Calculated properties

WC-type hafnium monosulfide by r2SCAN+rVV10 → mean atomic volume 17.0 Å³/atom
CsNd2CuSe4 in Cmcm by r²SCAN → shear modulus of elasticity 25 GPa, Young's modulus 63 GPa
hexagonal Ru3Si2Th in #191 by r2SCAN+rVV10 → formation enthalpy -0.77 eV atom⁻¹
Sc2RhGa in P4/mmm by r²SCAN → mean atomic volume 17.7 Å³/atom